We ran r2SCAN meta-GGA on TlLa₂ScO₆ (space group P2₁/c) and found that its ΔE_f is -3.02 eV/atom.
When In2GaBi (space group P21/m) is calculated with r²SCAN+rVV10, the volume is 25.8 Å³ per atom.
When Zr3Au2Al (space group Fd-3m) is calculated with r2SCAN meta-GGA, the closest Au–Al contact distance is 2.71 angstrom and the closest Zr–Au contact distance is 2.87 angstrom.
When Ba₃Ga₂SnSi (space group Imm2) is calculated with r2SCAN meta-GGA, the CIE 1976 lightness is 72, the CIE 1976 a* coordinate is -1, the b* value is -2 and the C* is 2.